vdW-DF-cx predicts that Rb4RuO4 (C2/m) (+1.12% shear strain between [100] and [010]) has a magnetic moment per atom of 0.22 Bohr magnetons per atom.
r2SCAN+rVV10 gives the manganese yttrium bismuth oxide Mn$_{2}$YBiO$_{6}$ (R3) a magnetic moment per atom of 0.80 Bohr magnetons per atom.
LDA+U predicts that ZrVBr6 (P-31m) (at 3 GPa) has a magnetic moment per atom of 0.00 Bohr magnetons per atom.
PBEsol+SOC predicts that FePdNi$_{4}$ intermetallic (F-43m) (remark: doubtful) has a magnetic moment per atom of 0.88 Bohr magnetons per atom.
DFT (PBEsol) gives the lanthanum manganese oxide La$_{2}$MnO$_{2}$ (I4/mmm) (remark: not the ground state) a magnetic moment per atom of 0.81 Bohr magnetons per atom.
rVV10 predicts that Mo1 S4 Te1 (P2/m) (+3% biaxial strain in the (100) plane) (remark: doubtful: it relaxed to a cell whose proportions differ from the given one's by over 8%) has a magnetic moment per atom of 0.08 Bohr magnetons per atom.
r2SCAN meta-GGA predicts that Mn$_{2}$RuGa$_{3}$ intermetallic (P4/mmm) has a magnetic moment per atom of 1.18 Bohr magnetons per atom.
HSE06 hybrid DFT predicts that CoPt$_{4}$Ni intermetallic (P4/mmm) (+2.25% uniaxial strain along [100]) has a magnetic moment per atom of 0.74 Bohr magnetons per atom.
LDA+SOC gives the molybdenum titanium telluride Mo$_{2}$TiTe$_{6}$ (R-3) (on the lattice of Hf2TiTe6) a magnetic moment per atom of 0.00 Bohr magnetons per atom.
DFT-LDA gives V$_{3}$Co$_{6}$ZnGa$_{2}$ intermetallic (Immm) a magnetic moment per atom of 0.40 Bohr magnetons per atom.
r2SCAN+rVV10 predicts that Pt$_{7}$Ni$_{2}$ intermetallic (P-31m) has a magnetic moment per atom of 0.44 Bohr magnetons per atom.
r2SCAN meta-GGA gives the vanadium gallium fluoride VGaF$_{6}$ (R-3) (on the lattice of NiGaF6) a magnetic moment per atom of 0.25 Bohr magnetons per atom.
r2SCAN meta-GGA predicts that MnCu8 (I4/mmm) (on the lattice of MnPt8) has a magnetic moment per atom of 0.50 Bohr magnetons per atom.
r2SCAN meta-GGA predicts that the calcium manganese arsenide CaMn$_{2}$As$_{2}$ (P2$_{1}$/m) has a magnetic moment per atom of 1.69 Bohr magnetons per atom.
r2SCAN+rVV10 predicts that K2 Ni1 O2 S2 Sr2 (I4/mmm) has a magnetic moment per atom of 0.21 Bohr magnetons per atom.
r2SCAN meta-GGA predicts that MnPt$_{2}$ intermetallic (Immm) (remark: not the ground state) has a magnetic moment per atom of 1.41 Bohr magnetons per atom.